Compound & Symmetry & Case & Method & Remark & ¹¹⁵In isotropic hyperfine constant [MHz] & ¹¹⁵In dipolar hyperfine coupling T (A∥ = A_iso + 2T) [MHz] \\
\hline
bixbyite In2O3 & Ia-3 & Ag on In's site, charge +1, spin 1/2, on the In site with 6 O at a mean 2.18 Å, about Ci symmetry, nucleus: In with 6 O at 2.12 to 2.26 Å, 3.37 Å from the atom with the most spin, mean of 2 alike & HSE & the isotropic part lacks core polarization & -52.0 & 0.73 \\
indium monophosphide & - & substitutional Ga impurity at the P site, charge +3, spin 1/2, about Cs symmetry, nucleus: In with 3 P at 2.51 to 2.56 Å and 1 Ga at 2.78 Å, 2.78 Å from the atom with the most spin, mean of 2 alike & r2SCAN on HSE06 geometries & this charge is never the stable one; the isotropic part lacks core polarization; in a test radical the isotropic part was over 25% off the all-electron value & 251 & 65.5 \\